We ran rev-vdW-DF2 on cyclo[CH(CH3)CH2CH2CH2CH2] adsorbed on Sc/Si-terminated ScSi(010) (axes c < a < b) (remark: this method missed its lab check on binding energies) and found that its harmonic free energy of adsorption at 10 Pa (200 °C) is 0.64 eV, its harmonic free energy of adsorption at 10 Pa (300 °C) is 0.90 eV and its harmonic free energy of adsorption at 10 Pa (400 °C) is 1.16 eV. When SiH$_{2}$I$_{2}$ on Si-terminated tetragonal MoSi$_{2}$(112) with 12.1 preadsorbed O atoms per nm² (cell cross-section 1.24 nm^2) is calculated with optB88-vdW//rev-vdW-DF2 (remark: the same calculation in rev-vdW-DF2 missed its lab check on clean surfaces; the surface itself rearranges; the layer has a lower arrangement that the search missed; may include a further rebuilding of the surface; it binds differently on the clean surface), the change in adsorption energy from the clean surface (positive if weaker) is -0.17 eV. When an O atom (bonded to 3 Ga at 1.88 to 1.97 Å) in amorphous Ga2O3 (defect-free, quenched sample 1) is calculated with LAK on r2SCAN geometries (remark: such values missed their lab check; a learned potential made the glass), the quadrupole coupling C_Q of ¹⁷O is 3.42 MHz. We ran PBEsol on r2SCAN+rVV10 geometries on a metal-ferroelectric-metal stack of (001)-oriented P4mm PbTiO$_{3}$ and Pt(001) electrodes at zero bias (17 cation planes thick, ending in TiO2, fcc Pt strained to fit the film, abrupt single-domain model, with Nb in place of all the outermost cations at its top interface) (remark: not checked against measurements; a band edge may be pinned at the Fermi level; such voltages were far off in lab checks, mostly with the wrong sign) and found that its built-in voltage (top electron barrier minus bottom, at zero displacement field) is -0.14 V.